First-principles data

crystal & system & theory & remark & result \\
\hline
amorphous InZnO_x (In/Zn = 1/1) & O atom (of a hydroxyl; neighbours Zn at 1.96 Å (which has 4 O), Zn at 2.03 Å (5 O), Zn at 2.07 Å (5 O); H at 1.017 Å; 1.02 Å from the defect) at interstitial H (charge +1; as a hydroxyl; nearest metals Zn at 2.2 Å, Zn at 2.4 Å, Zn at 2.5 Å, In at 2.6 Å and In at 2.7 Å), broadening = 1 eV, energy calibrated to expt. ZnO peak & r2SCAN with a full core hole & not checked against measurements; a learned potential made the glass; includes a lasting rearrangement of the glass & σ_peak (O K-edge absorption, 1st of 3 peaks) 0.83 Mb; absolute height of the 2nd of 3 peaks in the oxygen K-edge absorption spectrum 1.45 Mb; O K-edge absorption cross section at the 3rd of 3 peaks 1.40 Mb \\
a-InGaZnO4 at a low density of 5.53 g/cm³ & O atom (neighbours Ga at 1.80 Å (which has 4 O), Zn at 1.99 Å (4 O), In at 2.17 Å (5 O)), sample 4, generated by quenching, no defect introduced, smeared by 1 eV, energy axis anchored to the peak position measured for ZnO & r2SCAN with a full core hole & not checked against measurements; a learned potential made the glass & σ_peak (O K-edge absorption, 1st of 3 peaks) 0.82 Mb; absolute height of the 2nd of 3 peaks in the oxygen K-edge absorption spectrum 0.71 Mb; O K-edge absorption cross section at the 3rd of 3 peaks 0.79 Mb \\
amorphous InGaO_x (In/Ga = 1/1) & O atom (of a hydroxyl; neighbours Ga at 1.95 Å (which has 5 O), In at 2.09 Å (6 O), In at 2.49 Å (6 O); H at 0.971 Å; 0.97 Å from the defect) at interstitial H (charge +1; as a hydroxyl; nearest metals Ga at 2.5 Å, Ga at 2.6 Å, In at 2.7 Å, In at 3.0 Å and In at 3.0 Å), broadening = 1 eV, energy calibrated to expt. ZnO peak & r2SCAN with a full core hole & not checked against measurements; a learned potential made the glass & σ_peak (O K-edge absorption, 1st of 3 peaks) 1.61 Mb; absolute height of the 2nd of 3 peaks in the oxygen K-edge absorption spectrum 0.74 Mb; O K-edge absorption cross section at the 3rd of 3 peaks 0.70 Mb \\
amorphous mixed oxide of indium, gallium and zinc in the atomic proportions 1:1:4 & O atom (neighbours Zn at 1.91 Å (which has 4 O), Zn at 1.93 Å (4 O), Zn at 2.02 Å (3 O), Zn at 2.14 Å (3 O); 2.83 Å from the defect) at an O vacancy (charge 0; the missing O was bonded to 4 Zn; nearest metals Zn at 1.7 Å, Zn at 1.9 Å, Zn at 1.9 Å, Zn at 3.0 Å and In at 3.4 Å), broadening = 1 eV, energy calibrated to expt. ZnO peak & LAK with a full core hole on r2SCAN geometries & not checked against measurements; a learned potential made the glass & σ_peak (O K-edge absorption, 1st of 2 peaks) 1.09 Mb; absolute height of the 2nd of 2 peaks in the oxygen K-edge absorption spectrum 0.47 Mb \\
In2O3 in the amorphous state & O atom (neighbours In at 2.11 Å (which has 5 O), In at 2.26 Å (5 O), In at 2.26 Å (5 O), In at 2.62 Å (6 O); 2.75 Å from the defect) at an O vacancy (charge 0; the missing O was bonded to 3 In; nearest metals In at 1.5 Å, In at 2.0 Å, In at 2.3 Å, In at 3.4 Å and In at 3.6 Å), broadening = 1 eV, energy calibrated to expt. ZnO peak & r2SCAN with a full core hole & not checked against measurements; a learned potential made the glass; it may ionize in a larger cell & σ_peak (O K-edge absorption, 1st of 4 peaks) 0.92 Mb; absolute height of the 2nd of 4 peaks in the oxygen K-edge absorption spectrum 0.94 Mb; O K-edge absorption cross section at the 3rd of 4 peaks 0.74 Mb; absolute height of the 4th of 4 oxygen K-edge XAS peaks 0.33 Mb \\
amorphous mixed oxide of indium, gallium and zinc in the atomic proportions 2:1:2 & O atom (neighbours Ga at 1.86 Å (which has 4 O), Ga at 1.92 Å (5 O), Zn at 1.97 Å (4 O)), sample 1, generated by quenching, no defect introduced, smeared by 1 eV, energy axis anchored to the peak position measured for ZnO & r2SCAN with a full core hole & not checked against measurements; a learned potential made the glass & σ_abs at the only O K-edge peak 1.29 Mb \\
amorphous mixed oxide of indium, gallium and zinc in the atomic proportions 5:1:3 & O atom (neighbours Zn at 2.01 Å (which has 4 O), In at 2.11 Å (5 O), In at 2.17 Å (7 O), In at 2.30 Å (6 O); 2.51 Å from the defect) at an O vacancy (charge +2; the missing O was bonded to 2 In and 1 Zn; nearest metals Zn at 2.0 Å, In at 2.4 Å, In at 2.5 Å, In at 3.4 Å and In at 3.5 Å), broadening = 1 eV, energy calibrated to expt. ZnO peak & r2SCAN with a full core hole & not checked against measurements; a learned potential made the glass & σ_peak (O K-edge absorption, 1st of 3 peaks) 1.24 Mb; absolute height of the 2nd of 3 peaks in the oxygen K-edge absorption spectrum 0.70 Mb; O K-edge absorption cross section at the 3rd of 3 peaks 0.35 Mb \\
amorphous InZnO_x (In/Zn = 1/3) & O atom (neighbours Zn at 2.07 Å (which has 4 O), In at 2.14 Å (6 O), In at 2.18 Å (6 O), In at 2.18 Å (6 O)), sample 4, generated by quenching, no defect introduced, smeared by 1 eV, energy axis anchored to the peak position measured for ZnO & LAK with a full core hole on r2SCAN geometries & not checked against measurements; a learned potential made the glass & σ_peak (O K-edge absorption, 1st of 4 peaks) 1.20 Mb; absolute height of the 2nd of 4 peaks in the oxygen K-edge absorption spectrum 0.77 Mb; O K-edge absorption cross section at the 3rd of 4 peaks 0.63 Mb; absolute height of the 4th of 4 oxygen K-edge XAS peaks 0.38 Mb \\
amorphous mixed oxide of indium, gallium and zinc in the atomic proportions 4:1:1 & O atom (neighbours Zn at 1.96 Å (which has 4 O), In at 2.02 Å (5 O), In at 2.12 Å (6 O)), sample 2, generated by quenching, no defect introduced, smeared by 1 eV, energy axis anchored to the peak position measured for ZnO & LAK with a full core hole on r2SCAN geometries & not checked against measurements; a learned potential made the glass & σ_peak (O K-edge absorption, 1st of 3 peaks) 1.08 Mb; absolute height of the 2nd of 3 peaks in the oxygen K-edge absorption spectrum 0.51 Mb; O K-edge absorption cross section at the 3rd of 3 peaks 0.60 Mb \\
amorphous mixed oxide of indium, gallium and zinc in the atomic proportions 5:1:6 & O atom (neighbours Zn at 1.87 Å (which has 4 O), Zn at 1.87 Å (4 O), Zn at 1.93 Å (4 O)), sample 3, generated by quenching, no defect introduced, smeared by 1 eV, energy axis anchored to the peak position measured for ZnO & r2SCAN with half a core hole & not checked against measurements; a learned potential made the glass & σ_peak (O K-edge absorption, 1st of 3 peaks) 1.03 Mb; absolute height of the 2nd of 3 peaks in the oxygen K-edge absorption spectrum 0.61 Mb; O K-edge absorption cross section at the 3rd of 3 peaks 0.53 Mb \\
amorphous mixed oxide of indium, gallium and zinc in the atomic proportions 1:2:1 & O atom (neighbours Ga at 1.89 Å (which has 4 O), In at 2.22 Å (5 O), In at 2.23 Å (5 O), In at 2.44 Å (6 O); 1.75 Å from the defect) at an O vacancy (charge +2; the missing O was bonded to 2 In and 1 Ga; nearest metals Ga at 2.0 Å, In at 2.0 Å, In at 2.9 Å, In at 3.4 Å and Ga at 3.5 Å), broadening = 1 eV, energy calibrated to expt. ZnO peak & r2SCAN with a full core hole & not checked against measurements; a learned potential made the glass; includes a lasting rearrangement of the glass & σ_peak (O K-edge absorption, 1st of 2 peaks) 1.42 Mb; absolute height of the 2nd of 2 peaks in the oxygen K-edge absorption spectrum 0.61 Mb \\
amorphous mixed oxide of indium, gallium and zinc in the atomic proportions 1:1:2 & O atom (neighbours Zn at 1.83 Å (which has 3 O), Ga at 1.85 Å (4 O), Zn at 1.95 Å (5 O); 3.48 Å from the defect) at an O vacancy (charge +2; the missing O was bonded to 1 Ga and 2 Zn; nearest metals Zn at 2.4 Å, Zn at 2.5 Å, Ga at 3.0 Å, Zn at 3.6 Å and Zn at 3.6 Å), broadening = 1 eV, energy calibrated to expt. ZnO peak & LAK with a full core hole on r2SCAN geometries & not checked against measurements; a learned potential made the glass & σ_peak (O K-edge absorption, 1st of 4 peaks) 0.90 Mb; absolute height of the 2nd of 4 peaks in the oxygen K-edge absorption spectrum 0.90 Mb; O K-edge absorption cross section at the 3rd of 4 peaks 0.44 Mb; absolute height of the 4th of 4 oxygen K-edge XAS peaks 0.42 Mb \\
Ga2O3 in the amorphous state & O atom (of a hydroxyl; neighbours Ga at 1.88 Å (which has 4 O), Ga at 2.08 Å (5 O); H at 0.977 Å; 0.98 Å from the defect) at interstitial H (charge +1; as a hydroxyl; nearest metals Ga at 2.4 Å, Ga at 2.5 Å, Ga at 2.5 Å, Ga at 2.7 Å and Ga at 2.8 Å), broadening = 1 eV, energy calibrated to expt. ZnO peak & r2SCAN with a full core hole & not checked against measurements; a learned potential made the glass & σ_abs at the only O K-edge peak 1.35 Mb \\
amorphous mixed oxide of indium, gallium and zinc in the atomic proportions 2:2:1 & O atom (neighbours In at 2.09 Å (which has 6 O), In at 2.14 Å (6 O), In at 2.15 Å (5 O), Zn at 2.15 Å (5 O)), sample 2, generated by quenching, no defect introduced, smeared by 1 eV, energy axis anchored to the peak position measured for ZnO & LAK with a full core hole on r2SCAN geometries & not checked against measurements; a learned potential made the glass & σ_peak (O K-edge absorption, 1st of 2 peaks) 1.17 Mb; absolute height of the 2nd of 2 peaks in the oxygen K-edge absorption spectrum 0.81 Mb \\
amorphous In-Ga-Zn oxide (In:Ga:Zn = 2:1:1) & O atom (neighbours Ga at 1.96 Å (which has 5 O), In at 2.03 Å (5 O), In at 2.18 Å (5 O), In at 2.35 Å (6 O)), defect-free, quenched sample 1, 1 eV broadening, energy scale calibrated to ZnO's measured peak & r2SCAN with a full core hole & not checked against measurements; a learned potential made the glass & σ_peak (O K-edge absorption, 1st of 5 peaks) 0.76 Mb; absolute height of the 2nd of 5 peaks in the oxygen K-edge absorption spectrum 0.88 Mb; O K-edge absorption cross section at the 3rd of 5 peaks 0.85 Mb; absolute height of the 4th of 5 oxygen K-edge XAS peaks 0.72 Mb; absolute height of the 5th of 5 oxygen K-edge XAS peaks 0.47 Mb \\
amorphous mixed oxide of indium, gallium and zinc in the atomic proportions 1:3:6 & O atom (neighbours Ga at 1.86 Å (which has 4 O), Zn at 1.92 Å (3 O), Zn at 2.13 Å (4 O), In at 2.29 Å (6 O); 2.5 Å from the defect) at an O vacancy (charge +2; the missing O was bonded to 1 Ga and 3 Zn; nearest metals Zn at 2.2 Å, Ga at 2.5 Å, Zn at 2.6 Å, Zn at 2.7 Å and Zn at 3.4 Å), broadening = 1 eV, energy calibrated to expt. ZnO peak & r2SCAN with half a core hole & not checked against measurements; a learned potential made the glass & σ_peak (O K-edge absorption, 1st of 3 peaks) 1.48 Mb; absolute height of the 2nd of 3 peaks in the oxygen K-edge absorption spectrum 0.80 Mb; O K-edge absorption cross section at the 3rd of 3 peaks 0.63 Mb \\